First-principles data

We ran DFT-PBE on a F substitutional on N (FN) (site 2 of 4) in ordered W₀.₅Mo₀.₅N (P3m1) (1 in every 16 substituted) and found that its substitution energy E_sub is 1.24 eV.
When a S substitutional on Se (SSe) in PdSbSe (P2₁3) (1 in every 8 substituted) is calculated with PW91 (remark: doubtful: it includes the strain energy of another functional's geometry), the substitution energy E_sub is -0.01 eV.